1. Ra2GdNpO6 (Fm-3m): r2SCAN+U energy above hull (E<sub>hull</sub>) 0.0 meV per atom, theoretical density 9.03 g/cc
2. KAuNpSe3 (Cmcm): r2SCAN+rVV10 formation energy per atom -1.27 eV atom⁻¹